| Formula | Symmetry | Case | Functional | Remark | Calculated energy gap [eV] | expt. |
|---|---|---|---|---|---|---|
| InAu2Sb | Pm, monoclinic | -0.75% strain applied along the [010] axis | HSEsol+SOC | doubtful: it relaxed to a cell whose proportions differ from the given one's by over 8% | 0.00 | - |
| Sc2AlN3 | P-3m1, trigonal | - | HSE | - | 1.42 | - |
| LiSbAs2 | I-42d, tetragonal | - | r²SCAN | - | 0.90 | - |
| MgO | P42/mnm, tetragonal | - | DD-r2SCANH | - | 7.19 | MgO (phase not stated): band gap 7.8 eV (bulk value, approximate) |